crystal & symmetry & system & theory & remark & result \\
\hline
clean Rh(111) & - & surface Rh atom (bonded to 9 Rh, and to C of the adsorbate; level with the adsorbate-free surface's top heavy atom) beside intact adsorbed RuCp2, coverage 1.01 per nm² & r2SCAN on r2SCAN+rVV10 geometries & partly dissociated, with a bond stretched by over 18%; at best metastable, as a reacted form is lower & atoms-in-molecules (AIM) charge on Rh in the ground state 0.06 e; final-state Bader charge of Rh, including the core-hole charge -0.07 e \\
α-AlF3(01-12) at its sixfold site & - & reaction Al* + 3 F* + 2 Htfac(g) → Al vacancy + AlF(tfac)2(g) + 2 HF(g) (tfac = trifluoroacetylacetonate) at a top Al atom (originally bonded to 6 F), 1.92 nm² cell & HSE06-D3(BJ)//r2SCAN+rVV10 & r2SCAN+rVV10 missed its lab check on which materials etch & net reaction energy per atom removed 4.24 eV \\
gas-phase dissociative ionization e⁻ + Y(OH)(OiPr)2 → Y(OH)(OiPr)⁺ + OiPr + 2 e⁻ & - & - & r2SCAN-D4//ωB97X-D3(BJ) & not checked against measurements & reaction threshold energy from thermochemistry at 0 K 10.02 eV \\
amorphous oxide with a metal composition of In:Ga:Zn = 1:2:1 & - & In atom (with a share of the trapped electrons; neighbours O at 2.16, 2.24, 2.26, 2.48 and 2.49 Å; nearest metal Ga at 2.72 Å; 2.92 Å from the defect) at interstitial H (charge -1; as a hydroxyl; nearest metals Ga at 2.3 Å, Ga at 2.4 Å, In at 2.5 Å, Ga at 2.6 Å and In at 2.9 Å) & r2SCAN meta-GGA & such values missed their lab check, which had only other elements; a learned potential made the glass; metals trap two of the electrons, and in HSE06 such forms are almost never as stable as charge +1; includes a lasting rearrangement of the glass & C_Q (e²qQ/h) of ¹¹⁵In -262 MHz; electric-field-gradient (EFG) asymmetry η 0.21 \\
CH3CH2OH(a) → CH2CH2OH(a) + H(a) on Ru(0001) precovered with 0.6 p-cymene/nm² & - & 1.59 nm² cell, cymene: p-cymene & rev-vdW-DF2 & this method missed its lab check on clean surfaces' barriers; the clean surface's cell may differ in width & transition-state energy relative to that on the clean surface, both referenced to the gas phase 0.18 eV \\
a-In-Zn-O (cation ratio In:Zn = 1:2) & - & O atom (neighbours Zn at 1.96 Å (which has 4 O), Zn at 1.98 Å (4 O), In at 2.14 Å (5 O), In at 2.46 Å (5 O); 3.73 Å from the defect) at an O vacancy (charge +2; the missing O was bonded to 5 Zn; nearest metals Zn at 2.0 Å, Zn at 2.1 Å, Zn at 2.1 Å, Zn at 2.5 Å and Zn at 2.5 Å) & r2SCAN with half a core hole & such values missed their lab check; a learned potential made the glass; includes a lasting rearrangement of the glass & oxygen K-edge absorption threshold shift ΔE relative to the same atom in the absence of the defect -0.07 eV; ΔE_centroid (O K-edge XAS, relative to the same atom without the defect) -0.28 eV \\
B-Nb2O5 & C2/c & interstitial Pt & r2SCAN with HSE06 band edges & a lower state may be missing; spin-orbit coupling matters here, and is left out; less sure for a partly filled d or f shell; an unsure finite-size correction; the host's gap is unsure & (+4/+2) defect level above the top of the valence band 2.57 eV; (+4/+2) defect level below the bottom of the conduction band 1.49 eV \\
surface reaction HCOOH_ads → COOH_ads + H_ads on Ir(111) with 2.9 × 10¹⁴ cm⁻² of preadsorbed PF3 & - & 1.03 nm² cell & optB88-vdW//rev-vdW-DF2 & not checked against measurements & reaction energy with each species adsorbed separately -0.68 eV \\